{"formula": "hexagonal NbP", "sg": "P-6m2", "case": "(0001) plane strained biaxially by +1%", "xc": "SCAN", "DOS within ~0.2 eV of E_F [states/eV per atom]": 0.234, "mean Fermi velocity ⟨v_F⟩ [10⁵ m/s]": 3.508, "total energy per atom referenced to zero strain [meV atom⁻¹]": 2.645, "mean biaxial stress (tension positive) [GPa]": 2.844}
{"formula": "rhombohedral LiPt₂CuO₆", "sg": "R32", "xc": "r2SCAN", "DOS within ~0.2 eV of E_F [states/eV per atom]": 0.347, "spin polarization near the Fermi level [%]": -78.40, "largest local spin magnetic moment μ_spin [μB]": 0.586}
{"formula": "rhombohedral Co₃PtSi₄", "sg": "R3", "xc": "PBE", "DOS within ~0.2 eV of E_F [states/eV per atom]": 0.431, "Voigt–Reuss–Hill shear modulus [GPa]": 81.59, "Young's modulus E in the Hill approximation [GPa]": 217.2, "stiffness matrix element C11 [GPa]": 321.6, "stiffness matrix element C12 [GPa]": 157.3, "stiffness matrix element C13 [GPa]": 155.7}
{"formula": "monoclinic Ni₃Sn₄", "sg": "C2/m", "xc": "LDA", "DOS within ~0.2 eV of E_F [states/eV per atom]": 0.414}
{"formula": "InBAs2", "sg": "P3m1", "xc": "MS2", "DOS within ~0.2 eV of E_F [states/eV per atom]": 0.128}
{"formula": "cubic PtGe", "sg": "F-43m", "case": "at the lattice parameters of SnGe", "xc": "PBEsol", "DOS within ~0.2 eV of E_F [states/eV per atom]": 0.576, "mean Fermi velocity ⟨v_F⟩ [10⁵ m/s]": 6.869}
{"formula": "Cr4HfVC4", "sg": "C2/m", "xc": "r2SCAN", "DOS within ~0.2 eV of E_F [states/eV per atom]": 0.664, "spin polarization near the Fermi level [%]": 50.38, "largest local spin magnetic moment μ_spin [μB]": 1.440}
{"formula": "Fe2CoPd", "sg": "P4/mmm", "case": "-0.5% biaxial strain in the (001) plane", "xc": "PBEsol", "DOS within ~0.2 eV of E_F [states/eV per atom]": 0.750, "mean Fermi velocity ⟨v_F⟩ [10⁵ m/s]": 3.338, "spin polarization near the Fermi level [%]": -59.71, "largest local spin magnetic moment μ_spin [μB]": 2.789, "total energy per atom referenced to zero strain [meV atom⁻¹]": 0.562, "mean biaxial stress (tension positive) [GPa]": -1.048}